Calculated properties

When Ti3CrCN3 (Cm, monoclinic) is calculated with PBEsol, the magnetic moment is 0.19 μB/atom.
When a (110) slab of VFeCoSi (F-43m, cubic) (6.0 Å film) is calculated with PBE, the magnetic moment is 0.17 μB/atom.